Compound	Case	Theory	Remark	ΔG⦵ at 25 °C [kJ/mol]
aqueous conversion of [Hf(H2PO2)(OH)3(H2O)2] (distorted octahedral, singlet, ligand bound by 1 O) to [Hf(H2PO2)(OH)3(H2O)] (trigonal bipyramidal, singlet, ligand bound by 1 O)	balanced by liquid water; ligand, in any protonation state: hypophosphite	LC-ωPBE-D3(BJ)/SMD//B3LYP-D4 with no outer waters	not checked against measurements	18.0
the aqueous conversion of [Cu(C2H8N2)(H2O)]⁺ (distorted trigonal planar, singlet, ligand bound by 2 amine N) to [Cu(C2H8N2)(H2O)2]⁺ (T-shaped, singlet, ligand bound by 1 amine N)	balanced by liquid water; ligand, in any protonation state: ethylenediamine	PBE0-D3(BJ)/SMD//B3LYP-D4 with no outer waters	not checked against measurements	23.3
the aqueous conversion of [Mg(NH3)(OH)(H2O)4]⁺ (octahedral, singlet) to [Mg(NH3)(OH)(H2O)3]⁺ (trigonal bipyramidal, singlet)	balanced by liquid water	LC-ωPBE-D3(BJ)/SMD//B3LYP-D4 with no outer waters	not checked against measurements	5.8
aqueous conversion of [Ce(H2O)8]³⁺ (square antiprismatic, doublet) to [Ce(H2O)9]³⁺ (capped square antiprismatic, doublet)	balanced by liquid water	ωB97M-V/SMD//B3LYP-D4 with 12 explicit outer waters and a learned potential's vibrations	not checked against measurements; unsure by about 10 kJ/mol	20.0
aqueous conversion of [ZrF3(H2O)5]⁺ (square antiprismatic, singlet) to [ZrF3(H2O)4]⁺ (capped trigonal prismatic, singlet)	balanced by liquid water	ωB97M-V/SMD//B3LYP-D4 with 12 explicit outer waters and a learned potential's vibrations	not checked against measurements; unsure by about 10 kJ/mol	13.0
the aqueous conversion of [TiF2(OH)2(H2O)2] (distorted octahedral, singlet) to [TiOF2(H2O)2] (square pyramidal, singlet)	balanced by liquid water	ωB97M-V/SMD//B3LYP-D4 with no outer waters	not checked against measurements	17.2
the aqueous conversion of [La(H2O)9]³⁺ (tricapped trigonal prismatic, singlet) to [La(H2O)8]³⁺ (square antiprismatic, singlet)	balanced by liquid water	PBE0-D3(BJ)/SMD//B3LYP-D4 with no outer waters	not checked against measurements	3.0
aqueous conversion of [Bi(C2H8NO)(OH)(H2O)5]³⁺ (distorted pentagonal bipyramidal, singlet, ligand bound by 1 alcohol OH, protonated at amine N and coordinated alcohol O) to [Bi(C2H8NO)(OH)(H2O)4]³⁺ (pentagonal pyramidal, singlet, ligand bound by 1 alcohol OH, protonated at amine N and coordinated alcohol O)	balanced by liquid water; ligand, in any protonation state: ethanolamine	r²SCAN-D4/SMD//B3LYP-D4 with no outer waters	not checked against measurements	-3.4